Computed values

Compound, Symmetry, Case, Theory, Remark, Result
Pd5Te (010), C2/m, 4.0-Å-thick slab, DFT-HSE06, doubtful, "near-Fermi-level density of states (DOS, window half-width ≈ 0.2 eV) 0.490 states/eV per atom"
CoW, R-3m, -, DFT (LDA), -, "near-Fermi-level density of states (DOS, window half-width ≈ 0.2 eV) 1.205 states/eV per atom; mean Fermi speed 3.903 10⁵ m/s; spin polarisation near the Fermi level -0.48 %; largest local spin magnetic moment μ_spin 0.203 Bohr magnetons"
Zr2MgN (11-20), R3m, 9.8-Å-thick slab, DFT-PBEsol, -, "near-Fermi-level density of states (DOS, window half-width ≈ 0.2 eV) 0.795 states/eV per atom"
NbScGe (001), P4/nmm, 22.1-Å-thick slab, SCAN+rVV10, -, "near-Fermi-level density of states (DOS, window half-width ≈ 0.2 eV) 0.862 states/eV per atom"
AuPtMg2Ba (100), I4mm, 8.7-Å-thick slab, r²SCAN+D3(BJ), -, "near-Fermi-level density of states (DOS, window half-width ≈ 0.2 eV) 0.402 states/eV per atom"
Ir2NpSi2, P4/nmm, -, DFT-r2SCAN, not the ground state, "near-Fermi-level density of states (DOS, window half-width ≈ 0.2 eV) 0.727 states/eV per atom; spin polarisation near the Fermi level 45.73 %; largest local spin magnetic moment μ_spin 3.523 Bohr magnetons"
CrB-type YGe (100), Cmcm, 8.5-Å-thick slab, r²SCAN+rVV10, -, "near-Fermi-level density of states (DOS, window half-width ≈ 0.2 eV) 0.779 states/eV per atom"
Ni3Ti3GeSi2, -, "(10-10)-cut slab, thickness ≈ 10 Å, indices referred to the ordered cell, Pb substituted for the outermost Si", DFT-r2SCAN, -, "near-Fermi-level density of states (DOS, window half-width ≈ 0.2 eV) 0.768 states/eV per atom"
IrInO4, I41md, "(110) surface, 7.0 Å film", optB88-vdW, -, "near-Fermi-level density of states (DOS, window half-width ≈ 0.2 eV) 0.711 states/eV per atom"
AuBaO2 (11-20), R-3m, 10.4-Å-thick slab, DFT-r2SCAN, -, "near-Fermi-level density of states (DOS, window half-width ≈ 0.2 eV) 1.615 states/eV per atom"
PtSrBaSi, R3m, -, DFT-r2SCAN, -, "near-Fermi-level density of states (DOS, window half-width ≈ 0.2 eV) 0.769 states/eV per atom; mean Fermi speed 2.945 10⁵ m/s"
1T-TaS2, -, -, DFT-r2SCAN, -, "near-Fermi-level density of states (DOS, window half-width ≈ 0.2 eV) 0.509 states/eV per atom; mean Fermi speed 5.262 10⁵ m/s"
SnCuBa (110), C2/m, 12.4-Å-thick slab, DFT-PBEsol, -, "near-Fermi-level density of states (DOS, window half-width ≈ 0.2 eV) 0.613 states/eV per atom"
Sn2Pd4YMg (10-10), R-3m, 6.7-Å-thick slab, DFT-PBEsol, -, "near-Fermi-level density of states (DOS, window half-width ≈ 0.2 eV) 0.552 states/eV per atom"
Ti4SiC2Sb (11-20), P-6m2, 6.2-Å-thick slab, r²SCAN+SOC, -, "near-Fermi-level density of states (DOS, window half-width ≈ 0.2 eV) 0.560 states/eV per atom"
Al7Ag2, P-31m, -, MGGAC, doubtful, "near-Fermi-level density of states (DOS, window half-width ≈ 0.2 eV) 0.273 states/eV per atom"